Calculated properties

Q: What does HSE06 ΔSCF on r²SCAN+rVV10 geometries give for a surface Al atom (bonded to 5 O, and to N of the adsorbate; 1.8 Å below the adsorbate-free surface's top heavy atom) beside intact adsorbed NMe3 on OH-terminated amorphous Al₂O₃ (7.2 OH nm⁻²) (adsorbate coverage of 0.90 per nm²) (remark: one small patch, and a learned potential made the glass; the surface is metastable, as it has a lower form; its calibration, in a metal, may not carry over)?
A: The EB(Al 2p3/2) (adsorbate-free surface E_vac = 0, calibrated to one experimental line) is 79.76 eV.

Task: estimate the PBEsol ΔSCF on r²SCAN+rVV10 geometries result for a surface Al atom (bonded to 3 N, and to F of the adsorbate; 0.2 Å above the adsorbate-free surface's top heavy atom) beside reacted NF3 (split into N (on N) and 3 × F (on Al)) on bare AlN(10-10) (coverage 1.08 per nm²) (remark: its lab check passed, but had no case like this; its calibration, in a metal, may not carry over; other products may be lower).
Answer: EB(Al 2p3/2) (adsorbate-free surface E_vac = 0, calibrated to one experimental line) 77.27 eV